Computed values

compound, space group, case, functional, remark, specific surface energy [J/m²], experiment
FeAsTe, P21/c, "(11-1) surface, no spin", r2SCAN+rVV10, -, 1.38, -
HfTi₅N₆, "C2/m, #12", (131) slab, r2SCAN, -, 1.50, -
wurtzite gallium phosphide, "P6₃mc, #186", (101̄3) slab, r2SCAN+rVV10, -, 1.16, "GaP (zinc-blende, F-43m): surface energy = 1.9 J/m² ((110) face)"
NbNiP, "Pnma, #62", "(101) slab, no spin", r2SCAN, -, 2.11, -
Mg₃Rh₂Cd₃, "R3m, #160", (112̄6) slab, r2SCAN, -, 1.05, -
BaCuSeF, "P4/nmm, #129", (102) slab, r2SCAN, -, 0.44, -
Sc₅Rh₂Al₄, "Pbam, #55", (110) slab, r2SCAN, -, 1.63, -
CdGeN₂ (cadmium germanium nitride), "Pmc2₁, #26", (110) slab, r2SCAN, -, 1.29, -
W₃₁Ga, "Fm3̄m, #225", (211) slab, r2SCAN, -, 3.66, -
Sc₂Hf₄SnSb, "Amm2, #38", (001) slab, r2SCAN, -, 0.86, -
CuMn₂O₅, "C2/c, #15", "(101̄) slab, another cut", r2SCAN+U+rVV10, may be polar, 1.37, -
Pd₅Te₆, "C2/m, #12", (131) slab, r2SCAN, -, 0.34, -
Ag₂CuSbSe₄, "I4̄2m, #121", (114) slab, r2SCAN+rVV10, -, 0.44, -
Sr2MgWO6, C2/m, (10-1) surface, r2SCAN, -, 1.29, -
BaTaO₃, "Pm3̄m, #221", (110) slab, r2SCAN, -, 1.40, -
LaZnGe, "P6₃/mmc, #194", (112̄8) slab, r2SCAN, -, 1.11, -